## amorphous mixed oxide of indium, gallium and zinc in the atomic proportions 1:2:1, O atom (bonded to 2 In, 1 Ga and 1 Zn; 2.79 Å from the defect) at an O vacancy holding one H (charge -1; as H on metal; the missing O was bonded to 2 In and 1 Ga; nearest metals Zn at 1.6 Å, Ga at 1.7 Å, In at 2.3 Å, In at 2.5 Å and In at 3.7 Å)
DFT (r2SCAN) results
remark: such values missed their lab check; a learned potential made the glass; metals trap two of the electrons, and in HSE06 such forms are almost never as stable as charge +1
oxygen-17 quadrupolar coupling C_Q: -4.28 MHz
η_Q: 0.84

## amorphous mixed oxide of indium, gallium and zinc in the atomic proportions 2:3:1, O atom (bonded to 2 In and 1 Ga at 1.86 to 2.16 Å), defect-free, quenched sample 6
LAK on r²SCAN geometries results
remark: such values missed their lab check; a learned potential made the glass
oxygen-17 quadrupolar coupling C_Q: 2.98 MHz

## amorphous InGaZnO4 of low density (5.24 g/cm³), O atom (bonded to 1 Ga and 2 Zn; to 1 In and 2 Zn without the defect; 2.90 Å from the defect) at an O vacancy holding two H (charge 0; as two H on metals; the missing O was bonded to 1 In, 1 Ga and 1 Zn; nearest metals Ga at 1.7 Å, Zn at 2.0 Å, In at 2.6 Å, Zn at 3.0 Å and In at 3.6 Å)
LAK on r²SCAN geometries results
remark: such values missed their lab check; a learned potential made the glass; includes a lasting rearrangement of the glass
oxygen-17 quadrupolar coupling C_Q: 3.63 MHz

## amorphous In-Ga-Zn oxide (In:Ga:Zn = 3:1:1), O atom (bonded to 3 In and 1 Zn at 2.01 to 2.21 Å), defect-free, quenched sample 5
LAK on r²SCAN geometries results
remark: such values missed their lab check; a learned potential made the glass
oxygen-17 quadrupolar coupling C_Q: -1.60 MHz

## In-Zn-O in the amorphous phase (In:Zn at. ratio 1:5), O atom (bonded to 1 In and 3 Zn at 1.95 to 2.21 Å), defect-free, quenched sample 4
r²SCAN with semicore states results
remark: such values missed their lab check; a learned potential made the glass
oxygen-17 quadrupolar coupling C_Q: 2.77 MHz

## Ga-Zn-O in the amorphous phase (Ga:Zn at. ratio 2:1), O atom (bonded to 2 Ga and 1 Zn; 2.47 Å from the defect) at an O vacancy holding one H (charge -1; as H on metal; the missing O was bonded to 3 Ga; nearest metals Ga at 1.7 Å, Ga at 1.8 Å, Ga at 2.2 Å, Zn at 2.9 Å and Ga at 3.1 Å)
HSE06 on r²SCAN geometries results
remark: such values missed their lab check; a learned potential made the glass; metals trap two of the electrons
oxygen-17 quadrupolar coupling C_Q: 5.06 MHz

## In-Ga-O in the amorphous phase (In:Ga at. ratio 3:1), O atom (bonded to 3 In; 3.43 Å from the defect) at interstitial H (charge +1; as a hydroxyl; nearest metals In at 2.7 Å, In at 2.7 Å, In at 2.8 Å, In at 2.9 Å and In at 3.0 Å)
HSE06 on r²SCAN geometries results
remark: such values missed their lab check; a learned potential made the glass; includes a lasting rearrangement of the glass
oxygen-17 quadrupolar coupling C_Q: 6.16 MHz

## amorphous mixed oxide of indium, gallium and zinc in the atomic proportions 2:1:3, O atom (bonded to 1 In and 2 Zn at 1.90 to 2.08 Å), defect-free, quenched sample 6
r²SCAN with semicore states results
remark: such values missed their lab check; a learned potential made the glass; the sign means little, as η is near 1
oxygen-17 quadrupolar coupling C_Q: 3.13 MHz

## In-Zn-O in the amorphous phase (In:Zn at. ratio 2:1), O atom (bonded to 4 In; 2.81 Å from the defect) at an O vacancy (charge +2; the missing O was bonded to 3 In; nearest metals In at 2.3 Å, In at 2.3 Å, In at 2.4 Å, Zn at 3.1 Å and In at 3.6 Å)
DFT (r2SCAN) results
remark: such values missed their lab check; a learned potential made the glass
oxygen-17 quadrupolar coupling C_Q: 1.53 MHz
η_Q: 0.52

## Ga-Zn-O in the amorphous phase (Ga:Zn at. ratio 1:2), O atom (bonded to 2 Ga and 1 Zn; 2.77 Å from the defect) at an O vacancy (charge 0; the missing O was bonded to 1 Ga and 3 Zn; nearest metals Zn at 1.4 Å, Ga at 1.7 Å, Zn at 2.5 Å, Zn at 2.7 Å and Zn at 2.8 Å)
LAK on r²SCAN geometries results
remark: such values missed their lab check; a learned potential made the glass
oxygen-17 quadrupolar coupling C_Q: 3.73 MHz

## amorphous In-Zn oxide (In:Zn = 5:1), O atom (bonded to 3 In and 1 Zn at 2.00 to 2.23 Å), defect-free, quenched sample 3
LAK on r²SCAN geometries results
remark: such values missed their lab check; a learned potential made the glass
oxygen-17 quadrupolar coupling C_Q: -2.86 MHz

## In-Ga-O in the amorphous phase (In:Ga at. ratio 1:1), O atom (bonded to 2 In and 2 Ga; 3.45 Å from the defect) at interstitial H (charge -1; as a hydroxyl; nearest metals In at 2.5 Å, In at 2.5 Å, In at 2.6 Å, In at 2.8 Å and Ga at 3.0 Å)
HSE06 on r²SCAN geometries results
remark: such values missed their lab check; a learned potential made the glass; metals trap two of the electrons, and in HSE06 such forms are almost never as stable as charge +1; includes a lasting rearrangement of the glass
oxygen-17 quadrupolar coupling C_Q: 1.65 MHz

## amorphous mixed oxide of indium, gallium and zinc in the atomic proportions 1:3:2, O atom (bonded to 2 In and 1 Zn; to 2 In and 2 Zn without the defect; 3.78 Å from the defect) at interstitial H (charge +1; as a hydroxyl; nearest metals Ga at 2.3 Å, Zn at 2.4 Å, Zn at 2.4 Å, Ga at 2.7 Å and Zn at 2.7 Å)
HSE06 on r²SCAN geometries results
remark: such values missed their lab check; a learned potential made the glass
oxygen-17 quadrupolar coupling C_Q: 4.35 MHz

## In-Ga-O in the amorphous phase (In:Ga at. ratio 1:2), O atom (bonded to 1 In and 2 Ga; 2.51 Å from the defect) at an O vacancy (charge +2; the missing O was bonded to 1 In and 2 Ga; nearest metals Ga at 1.7 Å, Ga at 2.0 Å, In at 2.5 Å, Ga at 3.0 Å and Ga at 3.0 Å)
HSE06 on r²SCAN geometries results
remark: such values missed their lab check; a learned potential made the glass
oxygen-17 quadrupolar coupling C_Q: 4.84 MHz

## amorphous mixed oxide of indium, gallium and zinc in the atomic proportions 10:1:1, O atom (bonded to 2 In, 1 Ga and 1 Zn; 3.20 Å from the defect) at an O vacancy (charge +2; the missing O was bonded to 4 In; nearest metals In at 2.1 Å, In at 2.4 Å, In at 2.4 Å, In at 2.7 Å and In at 3.6 Å)
HSE06 on r²SCAN geometries results
remark: such values missed their lab check; a learned potential made the glass
oxygen-17 quadrupolar coupling C_Q: -2.12 MHz

## Ga-Zn-O in the amorphous phase (Ga:Zn at. ratio 1:5), O atom (bonded to 1 Ga and 3 Zn; 3.39 Å from the defect) at interstitial H (charge +1; as a hydroxyl; nearest metals Zn at 2.4 Å, Zn at 2.6 Å, Zn at 3.1 Å, Ga at 3.1 Å and Zn at 3.1 Å)
HSE06 on r²SCAN geometries results
remark: such values missed their lab check; a learned potential made the glass; the sign means little, as η is near 1
oxygen-17 quadrupolar coupling C_Q: 3.26 MHz

## amorphous mixed oxide of indium, gallium and zinc in the atomic proportions 2:1:2, O atom (bonded to 3 In and 1 Zn; 3.63 Å from the defect) at interstitial H (charge +1; as a hydroxyl; nearest metals Zn at 2.5 Å, In at 2.7 Å, Zn at 2.7 Å, In at 2.8 Å and In at 3.5 Å)
DFT (r2SCAN) results
remark: such values missed their lab check; a learned potential made the glass; includes a lasting rearrangement of the glass
oxygen-17 quadrupolar coupling C_Q: 2.64 MHz
η_Q: 0.38

## Ga-Zn-O in the amorphous phase (Ga:Zn at. ratio 1:1), O atom (bonded to 1 Ga and 2 Zn; 2.73 Å from the defect) at an O vacancy (charge 0; the missing O was bonded to 2 Ga and 1 Zn; nearest metals Ga at 1.4 Å, Zn at 1.8 Å, Ga at 2.0 Å, Zn at 3.1 Å and Zn at 3.2 Å)
HSE06 on r²SCAN geometries results
remark: such values missed their lab check; a learned potential made the glass
oxygen-17 quadrupolar coupling C_Q: 5.55 MHz

## amorphous mixed oxide of indium, gallium and zinc in the atomic proportions 4:1:1, O atom (bonded to 4 In at 2.08 to 2.32 Å), defect-free, quenched sample 6
LAK on r²SCAN geometries results
remark: such values missed their lab check; a learned potential made the glass
oxygen-17 quadrupolar coupling C_Q: 2.10 MHz

## amorphous In-Ga-Zn oxide (In:Ga:Zn = 3:2:1), O atom (bonded to 1 In, 1 Ga and 1 Zn; 3.71 Å from the defect) at interstitial H (charge -1; as H on metal; nearest metals In at 1.8 Å, Ga at 1.9 Å, Ga at 2.3 Å, In at 2.6 Å and Ga at 3.7 Å)
LAK on r²SCAN geometries results
remark: such values missed their lab check; a learned potential made the glass; usually not the lowest form at this charge; includes a lasting rearrangement of the glass
oxygen-17 quadrupolar coupling C_Q: 2.09 MHz

## amorphous mixed oxide of indium, gallium and zinc in the atomic proportions 3:1:2, O atom (bonded to 3 In and 1 Ga; 3.87 Å from the defect) at an O vacancy (charge +2; the missing O was bonded to 2 In, 1 Ga and 1 Zn; nearest metals In at 2.0 Å, Ga at 2.1 Å, In at 2.6 Å, Zn at 2.8 Å and Zn at 3.2 Å)
DFT (r2SCAN) results
remark: such values missed their lab check; a learned potential made the glass; includes a lasting rearrangement of the glass; the sign means little, as η is near 1
oxygen-17 quadrupolar coupling C_Q: 3.14 MHz
η_Q: 0.90

## amorphous mixed oxide of indium, gallium and zinc in the atomic proportions 1:3:6, O atom (bonded to 1 Ga and 2 Zn; 2.72 Å from the defect) at interstitial H (charge -1; as H on metal; nearest metals Zn at 1.6 Å, Zn at 1.8 Å, Ga at 2.5 Å, Zn at 3.1 Å and Zn at 3.3 Å)
DFT (r2SCAN) results
remark: such values missed their lab check; a learned potential made the glass; usually not the lowest form at this charge
oxygen-17 quadrupolar coupling C_Q: 5.32 MHz
η_Q: 0.05

## Ga-Zn-O in the amorphous phase (Ga:Zn at. ratio 5:1), O atom (bonded to 2 Ga and 1 Zn; 3.33 Å from the defect) at an O vacancy holding one H (charge -1; as H on metal; the missing O was bonded to 3 Ga; nearest metals Ga at 1.9 Å, Ga at 2.0 Å, Ga at 2.5 Å, Ga at 2.9 Å and Zn at 3.0 Å)
LAK on r²SCAN geometries results
remark: such values missed their lab check; a learned potential made the glass; metals trap two of the electrons; includes a lasting rearrangement of the glass
oxygen-17 quadrupolar coupling C_Q: 5.23 MHz

## amorphous In-Ga oxide (In:Ga = 2:1), O atom (bonded to 3 In and 1 Ga at 1.85 to 2.36 Å) (the lower in coupling of 2 such), defect-free, quenched sample 3
LAK on r²SCAN geometries results
remark: such values missed their lab check; a learned potential made the glass
oxygen-17 quadrupolar coupling C_Q: -2.45 MHz